V_O defect in the vicinity of the interface between Al2O3 and the In-terminated (001) surface of InP, 4.6 Å into the amorphous Al2O3 from interface 1, the upper cation-terminated (001) face of InP against Al2O3, at a site bonded to 3 Al by HISS (remark: one site in one model; shallow levels aren't counted; a charge may be bound only by the small cell; a lower structure may be missing) -> stable charge state for EF from EV to EC in InP 2 e